Computed values

formula  symmetry  system  functional  remark  result
Ti2MnFe  Fm-3m  (110) surface, 6.2 Å film  PBEsol  -  work function 4.6 eV
RhNi3Se8  P-3m1  free-standing 2D crystal, 1 layer  HSE06+D3(BJ)  doubtful: it includes the strain energy of another functional's geometry  energy of formation -0.2 eV/atom
MoSi2  Pnma  (001) surface, 8.4 Å film  r²SCAN+SOC  -  density of states within about 0.2 eV of the Fermi level 0.225 states/eV per atom
BaGeTe3  P-1  -  PBEsol  -  calculated band gap 0.0 eV
Sc4BiSb2  I-42d  -  r²SCAN+SOC  -  density of states within about 0.4 eV of the Fermi level 0.962 states/eV per atom
LiSbS  P2_1/m  (100) surface, 8.8 Å film  HSE06  -  ionization energy 4.9 eV
Cs2Zn3S4  Ibam  neutral S vacancy, 36-atom cell  PBEsol  -  calculated widest gap near the Fermi level 2.242 eV; calculated gap between filled and empty levels 2.242 eV
In5P3Sb2  C2  (100) surface, 19.4 Å film  PET-OMAD-S (machine-learned potential)  -  surface energy 0.7 J/m2
EuAg4In8  C2/m  neutral In monovacancy (V_In) (site 3 of 4), 26-atom cell  PBEsol  -  mean outward shift of the defect site's first shell of neighbours -0.122 Å; largest shift of a host atom 0.547 Å
Rb2GeCl4Br2  I4/mmm  Se incorporated on the Cl sublattice (Se_Cl), 1 in 16  LDA  -  net spin moment of the cell 1 μB; largest spin moment on one atom 0.737 μB
LaAl2Ge2  P-3m1  -  SOGGA  -  density of states within about 0.4 eV of the Fermi level 0.371 states/eV per atom
CoNiCu3  R3m  (11-20) surface, 3.7 Å film  r²SCAN+rVV10  -  work function 4.5 eV
Co2Ge  Pnma  (100) surface, 4.9 Å film  HSE06  doubtful  work function 4.3 eV
Mg4Sc4Sn4PN11  P1  close pair  r²SCAN  doubtful: the reference from which the result counts may be unsound  interaction energy of the pair (negative for attraction) 0.117 eV
Nb2RuAl3  P6_3/mmc  -  LDA  -  energy of formation -0.5 eV/atom
Ba2Ag2NiO2Se2  I4/mmm  As incorporated on the Se sublattice (As_Se), 1 in 8  PBEsol  doubtful: it relaxed to a cell whose proportions differ from the given one's by over 8%  substitution energy 1.5 eV